Simulation summary

[r2SCAN+U] orthorhombic TlNpF5 (Immm, No. 71): electrons per atom (filled shells, Tl 6s) = 1.9, band centre from the valence band top (filled shells, Tl 6s) = -2.48 eV, electrons per atom (filled shells, Tl 6p) = 0.3, band centre from the valence band top (filled shells, Tl 6p) = -3.94 eV, electrons per atom (filled shells, Np 6d) = 1.1, band centre from the valence band top (filled shells, Np 6d) = -4.46 eV
[r²SCAN] rhombohedral Ir3PtB3 (R-3, No. 148): electrons per atom (filled shells, Ir 5d) = 7.8, band centre from the Fermi level (filled shells, Ir 5d) = -3.81 eV, electrons per atom (filled shells, Pt 5d) = 8.7, band centre from the Fermi level (filled shells, Pt 5d) = -4.29 eV, electrons per atom (filled shells, B 2p) = 2.4, band centre from the Fermi level (filled shells, B 2p) = -5.15 eV
[r²SCAN] monoclinic TaV5Ga6 (P2/m, No. 10): electrons per atom (filled shells, Ga 4p) = 2.4, band centre from the Fermi level (filled shells, Ga 4p) = -4.08 eV
[r²SCAN] cubic HfNi7 (Fm-3m, No. 225): electrons per atom (filled shells, Hf 5d) = 3.4, band centre from the Fermi level (filled shells, Hf 5d) = -3.53 eV, electrons per atom (filled shells, Ni 3d) = 8.8, band centre from the Fermi level (filled shells, Ni 3d) = -2.13 eV